Calculated properties

At the PBE level, Pd on Rh(100) (substrate temperature 570 K, deposition rate 70 ML/s) shows a terrace barrier of 0.725 eV.

At the VASP (PBE) level, gold deposited at 0.2 monolayers per second on the (100) surface of palladium held at 365 K and +2% strain shows a terrace barrier of 0.644 eV, a descent barrier of 0.518 eV, a log10 of the islands per cm² of 12.70, a seed left bare at 1 ML of 2.87 % and an atoms swapped into the seed of 0.8 %.

According to VASP (PBE), Pd grown at 0.2 ML/s on Pd(100) held at 450 K has a terrace barrier of 0.737 eV, a log10 of the islands per cm² of 12.50, a seed left bare at 1 ML of 30.2 % and an atoms swapped into the seed of 0.0 %.

According to VASP (PBE), Ag grown at 0.5 ML/s on Ag(100) held at 300 K has a terrace barrier of 0.447 eV, a descent barrier of 0.585 eV, a log10 of the islands per cm² of 12.46, a seed left bare at 1 ML of 31.5 % and an atoms swapped into the seed of 0.0 %.

According to PBE, Cu grown at 4 ML/s on Cu(100) held at 400 K has a terrace barrier of 0.553 eV.

According to VASP (PBE), Cu on Rh(100) (substrate temperature 280 K, deposition rate 0.001 ML/s) has a terrace barrier of 0.561 eV, a descent barrier of 0.402 eV, a log10 of the islands per cm² of 12.72, a seed left bare at 1 ML of 7.89 % and an atoms swapped into the seed of 0.0 %.

According to VASP (PBE), silver deposited at 0.02 monolayers per second on the (100) surface of palladium held at 300 K and +2% strain has a terrace barrier of 0.507 eV, a descent barrier of 0.491 eV, a log10 of the islands per cm² of 12.37, a seed left bare at 1 ML of 12.3 % and an atoms swapped into the seed of 0.0 %.

According to PBE, Rh grown at 0.05 ML/s on Rh(100) held at 570 K has a terrace barrier of 0.912 eV and a descent barrier of 1.21 eV.

At the VASP (PBE) level, copper deposited at 2 monolayers per second on the (100) surface of palladium held at 400 K and −2% strain shows a terrace barrier of 0.631 eV, a descent barrier of 0.490 eV, a log10 of the islands per cm² of 12.86, a seed left bare at 1 ML of 1.84 % and an atoms swapped into the seed of 0.0 %.